## amorphous Si₃N₄, surface groups: 4.3 NH₂/nm² + 4.3 NH/nm², reaction [C11H19O2]* + HfCp(NMe2)3 → NMe2* + [C11H19O2]Hf(C5H5)(NMe2)2 (HfCp(NMe2)3 = (cyclopentadienyl)tris(dimethylamido)hafnium) at a full inhibitor layer of 2,2,6,6-tetramethyl-3,5-heptanedione (enol) (bound by Hthd + NH2* → C11H19O2* + NH3; 1.7 per nm²), less one molecule per cell,, 1.16 nm² supercell, gas pressure 10 Pa
transition-state theory on r²SCAN+rVV10 results
remark: not checked against measurements; from a constrained structure, not a true saddle; its edge-sharing tetrahedra may be unusually reactive; one patch of a glass that a learned potential made; the final products' energy is unknown; the reference layer relaxed to a lower form; the slab has a lower form; with estimated vibrations
log10 of the net rate per site in s⁻¹, ignoring competing reactions (150 °C): -58.7
log10 of the net rate per site in s⁻¹, ignoring competing reactions (250 °C): -48.4
log10 of the net rate per site in s⁻¹, ignoring competing reactions (350 °C): -41.4

## barium–bismuth neutral-atom pair in isolation, lowest-lying state found, measured from the free-atom dissociation limit
scalar-relativistic MP2 results
remark: not checked against measurements
interaction energy (1 Å apart): 407.1 eV
interaction energy (1.1 Å apart): 268.7 eV

## fluorinated wurtzite ZnO(10-10), with 11.9 F per nm², surface F atom (bonded to 2 Zn, and to Mo of the adsorbate; 0.1 Å below the adsorbate-free surface's top heavy atom) beside reacted MoO2Cl2 (split into ClMoO2 (on F, O and Zn) and Cl (on Zn)), surface coverage 0.75 nm⁻²
HSE06 ΔSCF on r²SCAN+rVV10 geometries results
remark: its lab check passed, but had no case like this; the surface is metastable, as it has a lower form; other products may be lower
core-level F 1s binding energy (from the vacuum level of the adsorbate-free surface, calibrated to one measured line): 691.63 eV

## bare W(110), reaction B2H6 → H* + B2H5* (dissociative adsorption), 1.13 nm² cell
RPBE//r²SCAN+rVV10 results
remark: r2SCAN+rVV10 missed its lab check on barriers; a higher saddle may lie on the way; a lower path may exist; other bonds change too; the saddle covers only a later part of the step
activation barrier (from the start of the path): 0.04 eV
transition-state energy (relative to the separated reactants): -0.67 eV
reverse barrier: 0.68 eV

## a-SiO₂ with 4.1 surface OH sites per nm², band of the scissor of SiH2 bonded to two O (one mode per cell) at the reacting site after the step O-H* + O-SiH3* → (O)2SiH2* + H2 (earlier: SiH3(NiPr2) binds at O-H and loses NiPr2 as HNiPr2), cell area 1.5 nm²
r²SCAN+rVV10 results
remark: not checked against measurements; one small patch, and a learned potential made the glass; the product may have lower forms
infrared intensity (per cell, field normal to the surface): 85 km/mol

## m-ZrO₂, Cr interstitial defect (Crᵢ), lowest-energy state along the hop path
r2SCAN results
remark: a rival form or path lies close; not checked against measurements
relaxation volume (charge +3, Fermi level at the valence band top): 7.4 Å³
relaxation volume (charge +3, Fermi level at the conduction band bottom): 7.8 Å³

## aluminum–osmium neutral-atom pair in isolation, classical trajectories on the repulsive branch of the lowest potential curve found, at the stated c.m. energy
scalar-relativistic r²SCAN results
remark: not checked against measurements
momentum-transfer cross section (at 100 eV): 3.83 Å²
momentum-transfer cross section (at 300 eV): 2.36 Å²
momentum-transfer cross section (at 1000 eV): 1.23 Å²
momentum-transfer cross section (at 3000 eV): 0.622 Å²

## HfO₂(-111) (monoclinic, hydroxylated, 2.3 terminal OH nm⁻² + 2.3 bridging OH nm⁻²), O atom (bonded to Mo) of intact adsorbed MoO2Cl2, surface coverage 0.76 nm⁻²
r²SCAN+rVV10 results
bond length O-Mo: 1.67 Å
height above the adsorbate-free surface's top heavy atom: 1.6 Å